We ran PBEsol on VTi₃Si₄ [Pmmm] ((001) biaxial strain, ε = +0.5%) and found that its distance from vanadium to the furthest atom in its first coordination sphere is 2.795 Å and its lattice strain perpendicular to the (001) planes is -0.458 %.
When ZnHgSeTe [R3m] is calculated with PBE, the average volume per atom is 30.2 Å^3/atom.
When InAlSb₂ [R3m] (applied [11̄00]–[0001] shear of +6.75%) is calculated with PET-OMat-S (machine-learned potential), the lowest Γ-point phonon frequency excluding acoustic modes (imaginary reported as negative) is 36.58 cm^-1.
When Cu₆Ir₃Pt [P6̄m2] (pressurized to 6 GPa) is calculated with PBE+D3(BJ)-ATM, the average volume per atom is 12.7 Å^3/atom.
We ran LDA on HfZrO₄ [Pmmn] ((001) biaxial strain, ε = -0.8%) and found that its distance from hafnium to the furthest atom in its first coordination sphere is 2.302 Å and its lattice strain perpendicular to the (001) planes is 0.373 %.
When KScZr2O6 [Pmm2] (at 12 GPa) is calculated with vdW-DF2 (remark: doubtful), the harmonic mean of the directional hole effective masses is 2.259 m_e.
When CoNiSi₄ [R3̄m] (+1% biaxial strain in (101̄0), no Poisson relaxation) is calculated with GFN1-xTB (tight binding), the E_strain is 2.506 meV/atom and the mean in-plane stress σ_∥ (positive = tensile) is 2.594 GPa.
We ran PBE+D3(BJ) on SbNbC₂ [P6₃mc] (pressurized to 1 GPa) (remark: doubtful: the gap is so narrow that the bands may be inverted) and found that its m_e* is 0.40 m_e.
We ran revPBE on Ba3TaTi2O9 [P4/mmm] (-4.5% uniaxial strain along [100], other dimensions held) and found that its highest spin magnetic moment among all atomic sites is 0.000 μB.
We ran PBE+D4 on MgCdZn₂O₄ [Amm2] (uniaxial strain ε = +0.75% along [010]) and found that its harmonic mean of the directional hole effective masses is 0.501 m_e, its E_strain is 0.222 meV/atom and its tension-positive uniaxial stress is 0.687 GPa.
We ran PBE on L10 PtZn and found that its bulk modulus B is 176 GPa.
When TaWS₂Se₂ [P3m1] ((0001) biaxial strain, ε = +1.5%) is calculated with PBE+D3(BJ), the average volume per atom is 19.8 Å^3/atom.